Calculated properties

ordered BaZr0.5Ti0.5O3 [P4/mmm], space group Pmm2 prior to optimization by DFT (PBE) → energy difference ΔE with respect to the P4/mmm phase 0.00 meV atom⁻¹